Computed values

Crystal & Space group & Case & Theory & Remark & Near-Fermi-level density of states (DOS, window half-width ≈ 0.4 eV) [states/eV per atom] \\
\hline
WAs$_{2}$ & C2/m & N substituting for As (N$_{\mathrm{As}}$) (6-fold site), 1 in 24 & DFT (PBEsol) & - & 0.407 \\
In$_{2}$Se & P$\bar{3}$m1 & Cd substituting for In (Cd$_{\mathrm{In}}$), 1 in 18 & HSE06 hybrid DFT & doubtful & 0.221 \\
Nb$_{2}$VMo & F$\bar{4}$3m & neutral Mo-on-Nb antisite (Mo$_{\mathrm{Nb}}$) (next to 4 Mo and 4 Nb), 32-atom cell & AM05 & - & 1.203 \\
θ-TaN & - & Re substituting for Ta (Re$_{\mathrm{Ta}}$), 1 in 18 & HSE06 hybrid DFT & - & 0.087 \\